DFT-LDA gives the (10-10) surface plane of wurtzite aluminum nitride in P6₃mc (5.4 Å thick film) a VBM depth below vacuum of 6.0 eV. Experiment gives AlN (P63mc) an ionisation energy of 9.5 eV (air-exposed epitaxial film, unchanged after sputter and anneal, synchrotron ARUPS).